Calculated properties

Sr2Cd2SbAsF2 [No. 160] | derived from HSE06 and from an estimate of the branch point (r2SCAN+rVV10) | shifted CNL position E_CNL − EV: -0.4 eV
P-6m2 WN (10-10) on F-43m AlSb (100), fit 2 | r2SCAN+rVV10 (remark: this method failed a lab check: work of separation) | ideal work of separation (W_sep): 0.741 J/m^2
P6_3/mmc Sr (10-11) on Pnma NiGe (011) | r2SCAN+rVV10 | ideal work of separation (W_sep): 2.09 J/m^2 | minimum interfacial distance: 2.93 Å | work function of Sr minus that of NiGe: -2.20 eV
monolayer SnO on ZrC(100) | r2SCAN+rVV10 with HSE06 band edges (remark: this method failed a lab check: a barrier's change between two contacts, against spectra) | Schottky barrier to the conduction band: 1.90 eV | Schottky barrier to the valence band: 2.09 eV
NaSbO3/AgTa0.25Nb0.75O3 heterojunction on NaSbO3(001) | a dielectric-dependent hybrid + SOC | valence-band offset (NaSbO3 minus AgTa0.25Nb0.75O3): -1.93 eV | calculated band gap Eg of NaSbO3: 3.82 eV | calculated band gap Eg of AgTa0.25Nb0.75O3: 2.17 eV
Fm-3m SrO (100) on I-42d CuGaS2 (110) | r2SCAN+rVV10 | ideal work of separation (W_sep): 0.800 J/m^2 | minimum interfacial distance: 1.90 Å | dipole-induced potential shift at the interface: -3.14 eV
P-3m1 MgCl2 (0001) on I4_1/amd CaCrO4 (100) | r2SCAN+rVV10 | ideal work of separation (W_sep): 0.224 J/m^2 | minimum interfacial distance: 3.05 Å | dipole-induced potential shift at the interface: -0.101 eV
Fm-3m BaSe (100) on Pc Ag2ZnSiS4 (010) | r2SCAN+rVV10 | ideal work of separation (W_sep): 0.578 J/m^2 | minimum interfacial distance: 2.45 Å | dipole-induced potential shift at the interface: -1.34 eV